Calculated properties

r2SCAN with spin–orbit coupling gives BaCd2(AsO4)2 (R-3) a spin splitting ΔEVB of 0.00 meV, a spin-splitting parameter α of the valence band of 0.00 eV Å, a spin-splitting energy ΔE (CB) of 0.00 meV and a conduction-band spin-splitting constant α of 0.00 eV Å.